crystal & system & method & remark & energy cost of deforming the sheet [eV] \\
\hline
single Ni atom on freestanding 1H-MoS$_2$ monolayer with one S vacancy in the top S layer & at the transition state for passing through & r2SCAN+rVV10 & - & 3.09 \\
Rh single atom on pristine InSe monolayer, free-standing & at the transition state for passing through & r2SCAN+rVV10 & - & 1.03 \\
Mo/1H-MoSe$_2$ free-standing monolayer with one Se2 double vacancy, both Se atoms of a column removed (one Mo atom) & at the transition state for passing through & r2SCAN+rVV10 & - & 3.05 \\
single Co adatom on a free-standing pristine 1T-PtSe$_2$ monolayer & at the transition state for passing through & r2SCAN+rVV10 & - & 4.11 \\
one Y atom on free-standing graphene with a divacancy whose 4 rim atoms are replaced by N & at the transition state for passing through & r2SCAN+rVV10 & - & 1.91 \\
Sn single atom + V_S(top) in free-standing 1T-HfS$_2$ monolayer & at the transition state for passing through & r2SCAN+rVV10 & - & 4.23 \\
single sodium adatom on suspended monolayer WSe$_2$ (1H polytype) without defects & at the transition state for passing through & r2SCAN+rVV10 & - & 6.13 \\
one Rh atom on free-standing monolayer 1H-WS2 with two neighbouring S vacancies in the upper face & at the transition state for passing through & r2SCAN+rVV10 & - & 5.07 \\
single Ni atom on freestanding monolayer 1H-WSe$_2$ with an O_Se substitutional defect in the upper face & at the transition state for passing through & r2SCAN+rVV10 & - & 2.86 \\
single tantalum adatom on suspended monolayer WSe$_2$ (1H polytype) without defects & at the transition state for passing through & r2SCAN+rVV10 & the highest hop lies on one face, not in the crossing & 1.13 \\
Sb single atom + V_S(top) in free-standing 1T-TiS$_2$ monolayer & at the transition state for passing through & r2SCAN+rVV10 & - & 4.16 \\
one Sb atom on free-standing pristine monolayer 1H-MoS2 & at the transition state for passing through & r2SCAN+rVV10 & - & 8.70 \\
single K atom on freestanding 1H-NbS$_2$ monolayer with one S vacancy in the top S layer & at the transition state for passing through & rev-vdW-DF2 & - & 4.62 \\
one Rh atom on free-standing monolayer h-BN with a divacancy & at the transition state for passing through & r2SCAN+rVV10 & - & 1.28 \\
single Li atom on freestanding 1H-MoTe$_2$ monolayer with one Te vacancy in the top Te layer & at the transition state for passing through & r2SCAN+rVV10 & - & 1.21 \\
one Ni atom on a free-standing graphene membrane with a F-terminated nanopore made by removing one six-membered ring, with 6 rim atoms bearing one F each & at the transition state for passing through & r2SCAN+rVV10 & - & 2.65 \\